With DFT-PBEsol, we obtain for the band of the bend of SiH bonded to three Si (6 modes per cell) at the reacting site before the step Si-H* + Si(nPr)Cl3 → Si-Si(nPr)Cl2* + HCl on H/Si(100)-(2×1) at 1 ML coverage (one H on each dimerized Si) (cell area 1.2 nm²) a harmonic wavenumber (intensity-weighted mean) of 581 cm-1.

Calculations on a defect pair of substitutional C on the Al site and the O vacancy in sapphire (Al2O3) (charge +3, C1 symmetry, local vibrational mode: the 2nd highest of 3) with RPBE at r2SCAN's lattice (remark: its lab check passed, but had no case like this) yield a harmonic wavenumber of 1427 cm-1.

Calculations on Mg on Si's site next to P on Si's site in α-quartz SiO2 (space group P3221) (charge -1, C1 symmetry, local vibrational mode: the highest of 2, mainly a stretch of O-P) with HSE06 at r2SCAN's lattice (remark: its lab check passed, but had no case like this; may lie within the host's longitudinal optical band) yield a harmonic wavenumber of 1311 cm-1.

With HSE06 at r2SCAN's lattice, we obtain for a defect pair of H at an interstitial site and H at an interstitial site in O1 Zn1 (charge 0, C3v symmetry, local vibrational mode: the highest of 3, mainly a stretch of H-H) a harmonic wavenumber of 4328 cm-1.